r2SCAN+rVV10 gives Sn₂SeS [Pmn2₁] (300 K) a cubic anharmonicity of the forces at classical thermal amplitudes as a percentage of the harmonic term of 22, a Γ_4ph as a percentage of Γ_total for heat-carrying phonons of 12 and a percentage contribution of tunneling to thermal conductivity of 4.
r2SCAN meta-GGA predicts that magnesium germanium phosphide [P-4m2] has a cell volume per atom of 22.0 A^3/atom.
r2SCAN + SOC predicts that CB electrons in strontium orthovanadate [R-3m] has a Seebeck coefficient α for a doping density of 1e+18/cm³ at 600 K of -767 μV K⁻¹, a Seebeck coefficient α for a doping density of 1e+19/cm³ at 600 K of -568 μV K⁻¹, a Seebeck coefficient α for a doping density of 1e+20/cm³ at 600 K of -370 μV K⁻¹ and a Seebeck coefficient α for a doping density of 1e+21/cm³ at 600 K of -176 μV K⁻¹.
r2SCAN meta-GGA predicts that cubic yttrium oxide [Ia-3] (300 K) has a lattice thermal conductivity of 13 W/mK, an isotopically pure lattice thermal conductivity of 13 W/mK, a lattice thermal conductivity κL for 100 nm grains of 6.7 W/mK, a phononic thermal diffusivity of 5.9 mm²/s, an isochoric heat capacity per unit volume of 2.24 MJ/(m³ K) and a heat-capacity-weighted anharmonic linewidth-to-frequency ratio in percent of 1.3. As measured, Y2O3 (Ia-3) has a thermal conductivity of 13.5 W/(m K) (approximate value).
HSE06 hybrid DFT predicts that B₃AsO₆ [C2] has an optical permittivity ε_opt of 2.97, an index of refraction of 1.72, a birefringence of 0.222, a reflectance in the transparent region below the gap of 0.071 and a clamped-ion polarisability of 10.2 Å³ per formula unit.
HSE06 hybrid DFT predicts that Y₃CuO₆ [P-1] has an optical permittivity ε_opt of 4.51, an index of refraction of 2.12, a birefringence of 0.371, a reflectance in the transparent region below the gap of 0.129 and a clamped-ion polarisability of 16.6 Å³ per formula unit.
r2SCAN meta-GGA gives inverse spinel magnesium indium oxide [Imma] an E_f of -2.14 eV atom⁻¹.
r2SCAN meta-GGA gives LiRhS₂ [P-3m1] (300 K) an upper cut-off frequency enclosing 50% of the integrated spectral thermal conductivity κ(ω) for 100 nm grains of 122 cm^-1 and an upper cut-off frequency enclosing 90% of the integrated spectral thermal conductivity κ(ω) for 100 nm grains of 191 cm^-1.